Formula; Space group; Case; Method; Remark; Substitution energy E_sub [eV]
Sc3Cu4Sn2; P31m; Zn dopant on a Cu site (Zn_Cu) (9-fold site), 1 in 12; DFT-PBEsol; -; -0.36
BaSi4O9; P-6c2; B substituting for Si (6-fold site), 1 in 8; LAK; doubtful: it includes the strain energy of another functional's geometry; 5.31
MgV2O4; I41/amd; Nb dopant on a Mg site (Nb_Mg), 1 in 4; DFT-r2SCAN; "not the ground state; doubtful: the cell's symmetry or starting geometry may have kept it from a lower structure"; 2.80
SiSe2; P21/c; Te substituting for Se (site 3 of 4), 1 in 32; DFT (LDA); doubtful: it includes the strain energy of another functional's geometry; 0.69